{"formula": "CaAu₂GaAl intermetallic", "sg": "P4/nmm, #129", "case": "(100)-oriented surface, 6.5 Å slab", "xc": "optPBE-vdW", "work function [eV]": 4.06}
{"formula": "Rh₃Ga intermetallic", "sg": "Pmmn, #59", "case": "(100)-oriented surface, 6.6 Å slab", "xc": "DFT-r2SCAN", "work function [eV]": 4.81}
{"formula": "TiMoReS₆ (titanium molybdenum rhenium sulfide)", "case": "2D sheet", "xc": "DFT-r2SCAN", "work function [eV]": 5.60}
{"formula": "Sc₂HfNiCu₂Al₃", "sg": "Amm2, #38", "case": "(010)-oriented surface, 12.0 Å slab", "xc": "HISS", "remark": "doubtful: the k-mesh, or the interpolation on it, may be too coarse", "work function [eV]": 3.62}
{"formula": "Ti2BN", "sg": "Cmcm", "case": "(100) surface, 6.2 Å film", "xc": "DFT-HSE06", "work function [eV]": 3.67}
{"formula": "YRh2B2C", "sg": "I4/mmm", "case": "(100) surface, 3.7 Å film", "xc": "r2SCAN+SOC", "work function [eV]": 4.13}
{"formula": "LaYAu₄ intermetallic", "sg": "P4/mmm, #123", "case": "(110)-oriented surface, 10.6 Å slab", "xc": "mTASK", "work function [eV]": 2.46}
{"formula": "Y₃Cu₂Zn₄ intermetallic", "sg": "C2/m, #12", "case": "(001)-oriented surface, 7.6 Å slab", "xc": "DFT-PBEsol", "work function [eV]": 3.64}